Simulation summary

formula  space group  system  method  remark  result
TaAl5  R-3c  +2.25% uniaxial strain along [0001], other dimensions held  EAM (force field)  doubtful: it relaxed to a cell whose proportions differ from the given one's by over 8%  strain energy Es 2.401 meV/atom; σ_uniaxial (tensile > 0) 1.988 GPa
CaMgO2  R-3m  +1% (11-20) biaxial strain  CHGNet 0.3.0 (machine-learned potential)  -  strain energy Es 1.412 meV/atom; average in-plane stress (tensile positive) 1.881 GPa
ZrRbCsF6  P-3m1  +1.5% [1-100] uniaxial strain, lateral dimensions fixed  DFT (PBEsol)  -  strain energy Es 0.054 meV/atom; σ_uniaxial (tensile > 0) 0.604 GPa
α-SnSe  Pnma  +2.25% uniaxial strain along [010], other dimensions held  rev-vdW-DF2  -  strain energy Es 2.472 meV/atom; σ_uniaxial (tensile > 0) 1.516 GPa
AlIn6PAs6  Cm  -1% (010) biaxial strain  DFT (r2SCAN)  -  strain energy Es 2.094 meV/atom; average in-plane stress (tensile positive) -1.232 GPa
WMoAl10  P312  -1.5% uniaxial strain along [11-20], other dimensions held  EAM (force field)  -  strain energy Es 1.424 meV/atom; σ_uniaxial (tensile > 0) -1.877 GPa
CuCa2O3  Immm  [001], [100] shear strain component = +3.6%  SevenNet-l3i5 (machine-learned potential)  -  strain energy Es 2.126 meV/atom; shear stress component 1.479 GPa
Pb2AlCo2  P-3m1  -1% (0001) biaxial strain  EAM (force field)  -  strain energy Es 0.990 meV/atom; average in-plane stress (tensile positive) -0.740 GPa
Co3IrRu3  P3m1  -3% [0001] uniaxial strain, lateral dimensions fixed  PET-OMat-S (machine-learned potential)  -  strain energy Es 17.22 meV/atom; σ_uniaxial (tensile > 0) -15.02 GPa
ordered Sn0.875Si0.125  P3m1  (10-10) in-plane biaxial strain of +1.5%, no out-of-plane cell relaxation  GFN1-xTB (tight binding)  -  strain energy Es 5.730 meV/atom; average in-plane stress (tensile positive) 1.842 GPa
Cs2SiF6  Fm-3m  uniaxially strained by +1% along [111]  PET-MAD-S 1.6 (machine-learned potential)  -  strain energy Es 0.109 meV/atom; σ_uniaxial (tensile > 0) 0.194 GPa
NbZr2N3  P-3m1  +2.4% (11-20) biaxial strain  PET-OMAD-S (machine-learned potential)  -  strain energy Es 17.74 meV/atom; average in-plane stress (tensile positive) 10.10 GPa